First-principles data

At the PET-OMat-S (machine-learned potential) level, Zn<sub>2</sub>Pd<sub>2</sub>Ba<sub>3</sub> [Immm] shows a volume of 31.0 Å³ per atom.
At the LDA+SOC level, 1T-TiSe<sub>2</sub> shows a density of states within about 0.2 eV of the Fermi level of 0.344 states/eV per atom and a mean Fermi velocity of 3.541 10⁵ m/s.